{"formula": "titanium", "sg": "Ibam, #72", "xc": "DFT (r2SCAN)", "resistivity × MFP, worst axis [×10⁻¹⁶ Ω m²]": 33.7}
{"formula": "Na₃LiFeH₆", "sg": "R3̄m, #166", "xc": "hybrid DFT (HSE06)", "calculated E_gap [eV]": 3.54}
{"formula": "Cs2AgCaF6", "sg": "P4/mmm", "xc": "DFT (r2SCAN)", "V/N [A^3/atom]": 17.9}
{"formula": "Zr₂Co₂Au", "sg": "P4/mbm, #127", "xc": "DFT (r2SCAN)", "formation energy [eV atom⁻¹]": -0.38}
{"formula": "C₁₁H₁₄N₂O₄", "sg": "P1̄, #2", "xc": "hybrid DFT (HSE06)", "calculated smallest direct band-gap energy Eg,dir [eV]": 2.80, "calculated Eg^SOC [eV]": 2.78}
{"formula": "Sc₂(HPO₃)₃", "sg": "P6₃/m, #176", "xc": "DFT (r2SCAN)", "conduction-band density-of-states effective mass [m0]": 2.8, "effective DOS Nc (T = 300 K) [cm^-3]": 1.2e+20, "energy separation to the next conduction band [eV]": 0.10, "valence-band hole effective mass [m0]": 21, "hole density-of-states effective mass [m0]": 26, "effective density of states at the valence band edge at room temperature [cm^-3]": 3.4e+21}
{"formula": "CsLiPb₂Cl₆", "sg": "P1, #1", "xc": "r2SCAN+rVV10", "VB1–VB2 splitting [eV]": 1.05}
{"formula": "Ni₄CuSb", "sg": "C2/m, #12", "xc": "DFT (r2SCAN)", "elastic tensor component C46 [GPa]": -0.9}
{"formula": "K2HgI3Br", "sg": "Ama2", "xc": "r2SCAN+rVV10", "Hg–Br nearest-neighbor distance [Å]": 2.76, "Hg–I nearest-neighbor distance [Å]": 2.79, "K–Br nearest-neighbor distance [Å]": 3.20}
{"formula": "Fe₃CrSn₂(PO₄)₆", "sg": "R3, #146", "xc": "r2SCAN+U", "V/N [A^3/atom]": 12.7}
{"formula": "Mn₃Ir", "sg": "P4/mmm, #123", "xc": "DFT (r2SCAN)", "L* value": 82, "a* value": 0.00, "CIELAB b*": 1, "C* value in CIELAB color space": 1}
{"formula": "PdAu7In4", "sg": "P-1", "xc": "DFT (r2SCAN)", "g(EF) [per eV per atom]": 0.32}
{"formula": "K₃Na₃HgF₈", "sg": "R3̄m, #166", "xc": "DFT (r2SCAN)", "Hg–F nearest-neighbor distance [Å]": 2.30, "Na–F nearest-neighbor distance [Å]": 2.36, "K–F nearest-neighbor distance [Å]": 2.62}
{"formula": "ZrAg₂Zn₉", "sg": "R3̄m, #166", "xc": "DFT (r2SCAN)", "L* value": 79, "a* value": 4, "CIELAB b*": -2, "C* value in CIELAB color space": 4}
{"formula": "BaCaAgZn", "sg": "F4̄3m, #216", "xc": "DFT (r2SCAN)", "number of electrons in occupied 5p states per Ba atom": 6.0, "band center ε_5p − EF of occupied Ba states [eV]": -13.77, "number of electrons in occupied 4d states per Ag atom": 9.9, "band center ε_4d − EF of occupied Ag states [eV]": -4.77, "number of electrons in occupied 3d states per Zn atom": 10, "band center ε_3d − EF of occupied Zn states [eV]": -7.31}
{"formula": "Y2C3", "sg": "I-43d", "xc": "DFT (r2SCAN)", "wavelength of the dip in reflectivity [nm]": 420, "dip reflectance [%]": 17}